Simulation summary

| Formula | Symmetry | experiment | Theory | Result |
|---|---|---|---|---|
| NpCeNa<sub>2</sub>Cl<sub>8</sub> | No. 2 | - | r²SCAN+U | m(Ce) 1.00 μ_B; m(Np) 3.66 μ_B |
| CrRuF6 | R-3 | - | r²SCAN+U | m(Cr) 2.43 μ_B; m(Ru) -0.64 μ_B |
| Ga<sub>2</sub>Rh<sub>4</sub>CoMn | No. 123 | - | r2SCAN | m(Mn) 3.87 μ_B; m(Co) 2.30 μ_B; m(Rh) 0.50 μ_B |
| NiFeTi<sub>2</sub> | No. 123 | - | r2SCAN | m(Ti) -0.43 μ_B; m(Fe) 1.63 μ_B; m(Ni) 0.11 μ_B |
| NiFe | No. 141 | Fe0.5Ni0.5 (alloy, Fm-3m): ordered moment = 2.54 μB (single crystal, for Fe, 300 K, disordered, neutron scattering), ordered moment = 0.78 μB (single crystal, for Ni, 300 K, disordered, neutron scattering) | r2SCAN | m(Fe) 3.02 μ_B; m(Ni) 0.84 μ_B |
| Rb2NaVCl6 | Fm-3m | - | r²SCAN+U+rVV10 | m(V) 1.74 μ_B |
| Ba2GdUO6 | C2/m | - | r²SCAN+U | m(Gd) 6.84 μ_B; m(U) 0.90 μ_B |
| FeYCsCl<sub>6</sub> | No. 5 | - | r²SCAN+U+rVV10 | m(Fe) 3.63 μ_B |
| Ti3Co2Pt | P4/mmm | - | r2SCAN | m(Co) 1.56 μ_B; m(Pt) 0.07 μ_B |
| AmCm<sub>3</sub>V<sub>4</sub>O<sub>16</sub> | No. 21 | - | r2SCAN | m(Am) -5.43 μ_B |
| Gd(BF4)3 | P63/m | - | r2SCAN | m(Gd) 6.89 μ_B |
| Na3Cr3SnSe8 | R-3m | - | r2SCAN | m(Cr) 2.95 μ_B; m(Sn) 0.05 μ_B |
| FeCdLi<sub>2</sub>F<sub>6</sub> | No. 1 | - | r²SCAN+U | m(Fe) 3.44 μ_B |
| Mo13P9U | P-6m2, #187 | - | r2SCAN | m(U) 1.92 μ_B |
| Pd<sub>2</sub>Fe | No. 139 | - | r2SCAN | m(Fe) 3.35 μ_B; m(Pd) 0.33 μ_B |
| PdBa<sub>3</sub>NaO<sub>6</sub> | No. 167 | - | r2SCAN | m(Pd) 0.27 μ_B; m(O) 0.10 μ_B |
| SrYAu | P4/nmm | - | r2SCAN | m(Sr) 0.04 μ_B; m(Y) 0.06 μ_B |
| SrEu<sub>2</sub>As<sub>2</sub>O<sub>8</sub> | No. 166 | - | r2SCAN | m(Eu) 6.72 μ_B |
| Cs2CdCrCl6 | I4/mmm | - | r²SCAN+U+rVV10 | m(Cr) 3.45 μ_B |
| CuCr2O5 | C2/c | - | r²SCAN+U | m(Cu) -0.58 μ_B; m(Cr) 1.81 μ_B |
| La2Ni15Au2 | R-3m | - | r2SCAN | m(La) -0.10 μ_B |
| CuSr<sub>2</sub>Cl<sub>6</sub> | No. 14 | - | r²SCAN+rVV10 | m(Cu) 0.58 μ_B |
| PaTh<sub>9</sub>O<sub>20</sub> | No. 2 | - | r2SCAN | m(Pa) 0.76 μ_B |
| Fe3Rh2 | R-3m | - | r2SCAN | m(Rh) 1.09 μ_B |